When Bi2Se2S (P-3m1, no. 164) is calculated with Meep, on r2SCAN with the gap of HSE06, the wire-grid polarisation extinction ratio for 365 nm light is 49.1 dB and the wire grid polarizer transmission (365 nm) is 57 %. We ran Meep, on r2SCAN on Zr6ScN8 (Fm-3m, no. 225) and found that its wire-grid polarisation extinction ratio for 365 nm light is 13.6 dB and its wire grid polarizer transmission (365 nm) is 72 %. When Os3Sc3Ge2B (P-62m, no. 189) is calculated with Meep, on r2SCAN, the wire-grid polarisation extinction ratio for 365 nm light is 50.1 dB and the wire grid polarizer transmission (365 nm) is 60 %. When Ni2CoHf2MgSb3 (P3m1, no. 156) is calculated with Meep, on r2SCAN with the gap of HSE06, the wire-grid polarisation extinction ratio for 365 nm light is 57.3 dB and the wire grid polarizer transmission (365 nm) is 59 %.